crystal, symmetry, case, lab value, theory, result
Sb2S3, R-3m, -, "Sb2S3 (Pnma): smallest direct gap = 1.72 eV (single crystal, optical absorption)", GW (G₀W₀@PBEsol), calculated min. direct gap 0.393 eV
PbTi2SnO6, Fm-3m, -, -, PET-OMat-S (machine-learned potential), incompressibility 169 GPa
ZnSiN2, R3m, "-3% biaxial strain in the (0001) plane, other dimensions held", -, optB88-vdW, calculated min. direct gap 1.060 eV
AlAsO4, P3121, -0.8% uniaxial strain along [0001], -, HSE06@PBE, calculated bandgap 5.69 eV